Computed values

* tetragonal SrZrO3 in I4/mcm: GGA-PBE lattice constant a 5.815 Å, lattice constant c 8.403 Å, density 5.303 g/cm³, mean distance to the nearest neighbour 2.210 Å, mean distance from Zr to its 6 nearest neighbours 2.106 Å [lab value: a = 5.85, c = 8.295 Å (tetragonal, high-temperature form, above 900 C), density 5.3 g/cm³ (tetragonal perovskite, 1173 K, theoretical density)]
* Zr2CS MAX phase in P63/mmc, N substituting for C, 1 in 8: r²SCAN lattice constant a 3.425 Å, lattice constant c 12.16 Å, mean distance from the doped site to its 6 nearest neighbours 2.322 Å, change in volume per atom -0.441 %
* GeSi11 in P3m1, As substituting for Si (site 3 of 11), 1 in 33: LDA lattice constant a 3.826 Å, lattice constant c 18.91 Å, mean distance from the doped site to its 4 nearest neighbours 2.418 Å, change in volume per atom 0.277 %
* Al₂NP in R3m, rhombohedral: PBE+D3(BJ) lattice constant a 3.444 Å, lattice constant c 17.36 Å
* MoP in P6̄m2, hexagonal: GGA-PBEsol lattice constant a 3.210 Å, lattice constant c 3.175 Å, density 7.441 g/cm³, mean distance to the nearest neighbour 2.440 Å, shortest distance between two atoms 2.440 Å [lab value: a = 3.23, c = 3.2 Å (WC type), density 7.34 g/cm³]
* W3Mo2C2P3 in P3m1: r²SCAN lattice constant a 3.087 Å, lattice constant c 15.47 Å
* ordered AlSb₀.₅As₀.₅ in P4̄m2, tetragonal, Ge_As, substitution level 1/8: GGA-PBE lattice constant a 4.227 Å, lattice constant c 6.005 Å, mean distance from the doped site to its 4 nearest neighbours 2.501 Å, change in volume per atom 0.172 %
* Hf₅NbC₆ in P3̄m1, trigonal, Ta_Nb, substitution level 1/4: r²SCAN lattice constant a 3.260 Å, lattice constant c 15.98 Å, mean distance from the doped site to its 6 nearest neighbours 2.258 Å, change in volume per atom -0.064 %
* BeZn5O6 in No. 157, B atom occupying a Zn lattice site (site 1 of 2), 6.67% B-doped: GGA-PBE lattice constant a 5.463 Å, lattice constant c 5.087 Å, mean distance from the doped site to its 4 nearest neighbours 1.534 Å, change in volume per atom -3.090 %
* OsSnS in Pmn21: GGA-PBEsol lattice constant a 3.056 Å, lattice constant b 5.607 Å, lattice constant c 6.263 Å, density 10.55 g/cm³, mean distance to the nearest neighbour 2.416 Å, shortest distance between two atoms 2.324 Å
* CoB, (010) slab, ≈11-Å-thick layer: GGA-PBEsol lattice constant a 2.813 Å, lattice constant b 3.019 Å, mean distance to the nearest neighbour 1.949 Å, height between the outermost atoms 9.049 Å
* InSb in P3m1, trigonal, Al_In, substitution level 1/18: GGA-PBEsol lattice constant a 4.586 Å, lattice constant c 7.554 Å, mean distance from the doped site to its 4 nearest neighbours 2.699 Å, change in volume per atom -0.959 %